| Formula | Symmetry | System | Method | Remark | Result |
|---|---|---|---|---|---|
| beta-Ga₂O₃ | C2/m | sulfur–indium defect pair (S_O–In_Ga), charge +1, spin 1/2, on the O site with 3 Ga at a mean 1.91 Å and the Ga site with 6 O at a mean 2.00 Å, about C1 symmetry, nucleus: Ga with 6 O at 1.92 to 2.06 Å, 3.17 Å from the atom with the most spin | DFT-HSE06 | this charge is never the stable one | quadrupole coupling eQVzz/h of ⁶⁹Ga 10.4 MHz; field-gradient asymmetry η 0.22; net spin on the atom (in its Voronoi cell) -0.004 electrons; net s spin on the atom (in its PAW sphere) -0.002 electrons; net p spin on the atom (in its PAW sphere) -0.003 electrons |
| wurtzite GaN | P63mc | Sc on Ga's site next to interstitial N, charge 0, spin 1/2, about C1 symmetry, nucleus: Ga with 4 N at 1.91 to 1.96 Å, 4.39 Å from the atom with the most spin | DD-PBE0 on HSE06 geometries | - | quadrupole coupling eQVzz/h of ⁶⁹Ga 7.46 MHz; net spin on the atom (in its Voronoi cell) 0.002 electrons |